Calculated properties

- V_As near the HfO₂/GaAs(001) interface (Ga-terminated GaAs), site 7.6 Å inside GaAs from interface 1, where the upper (001) face of GaAs, terminated by cations, meets HfO₂, with 4 Ga nearest neighbours: HSE06 (remark: one site in one model; a metastable level; this method missed its lab check) +1/0 trap level above the GaAs valence band edge 0.67 eV, Ec − E(+1/0), GaAs 0.58 eV, trap energy ET − EV for the +1/0 transition, with respect to the a-HfO₂ valence band 2.82 eV, depth of the (+1/0) defect level below the conduction band edge of amorphous HfO₂ 2.74 eV, 0/-1 trap level above the GaAs valence band edge 0.53 eV, Ec − E(0/-1), GaAs 0.72 eV
- a Ga vacancy near the interface of Al2O3 on Ga-terminated GaAs(001), 3.2 Å into the GaAs from interface 1, the upper cation-terminated (001) face of GaAs against Al2O3, at a site bonded to 4 As: HSE06 (remark: one site in one model; a metastable level; includes a wider rearrangement of the stack; the defect moves or rebonds away from this site; not converged with the cell's size; this method missed its lab check) +3/+2 trap level above the GaAs valence band edge 0.32 eV, Ec − E(+3/+2), GaAs 0.93 eV, trap energy ET − EV for the +3/+2 transition, with respect to the a-Al₂O₃ valence band 3.07 eV, depth of the (+3/+2) defect level below the conduction band edge of amorphous Al₂O₃ 2.37 eV, +2/+1 trap level above the GaAs valence band edge 0.14 eV, Ec − E(+2/+1), GaAs 1.11 eV